Calculated properties

r2SCAN gives WZnSrBaO6 in No. 216 a calculated density of 7.28 g/cm³, a signed distance to the hull of all other phases (positive above) of 13 meV/atom and an atomisation energy per atom of 5.71 eV atom⁻¹.